When PbSb₂O₆ (P3̄1m, trigonal) is calculated with the study of doping limits (r2SCAN, against HSE06's band edges), the n-type doping limit below the conduction band minimum is -0.22 eV and the p-type doping limit relative to the valence band maximum is 0.13 eV.
We ran the study of doping limits (r2SCAN, against HSE06's band edges) on LaHSe (P6₃/mmc, hexagonal) and found that its n-type doping limit below the conduction band minimum is -0.90 eV, its p-type doping limit relative to the valence band maximum is 2.14 eV and its higher of the two doping limits, each measured into the gap from its band edge is 2.14 eV.
We ran the study of doping limits (r2SCAN+rVV10, against HSE06's band edges) on ZrP₂S₇ (Fddd, orthorhombic) and found that its n-type doping limit below the conduction band minimum is -0.25 eV and its p-type doping limit relative to the valence band maximum is -0.33 eV.
When CuGaCl4 (P-42c) is calculated with the study of doping limits (r2SCAN, against HSE06's band edges), the n-type doping limit below the conduction band minimum is 2.15 eV, the p-type doping limit relative to the valence band maximum is -0.11 eV and the higher of the two doping limits, each measured into the gap from its band edge is 2.15 eV.
When Cs₂BaNb₂O₇ (C2/m, monoclinic) is calculated with the study of doping limits (r2SCAN, against HSE06's band edges), the n-type doping limit below the conduction band minimum is -0.87 eV and the p-type doping limit relative to the valence band maximum is 1.35 eV.
We ran the study of doping limits (r2SCAN+rVV10, against HSE06's band edges) on Tl₂Sn₂S₃ (C2/c, monoclinic) and found that its n-type doping limit below the conduction band minimum is 0.03 eV and its p-type doping limit relative to the valence band maximum is 0.60 eV.
When SrCeCu2O4 (C2/c) is calculated with the study of doping limits (r2SCAN, against HSE06's band edges), the n-type doping limit below the conduction band minimum is 0.87 eV.
We ran the study of doping limits (r2SCAN, against HSE06's band edges) on CdSnF4 (C2/c) and found that its n-type doping limit below the conduction band minimum is 0.90 eV and its p-type doping limit relative to the valence band maximum is 1.76 eV.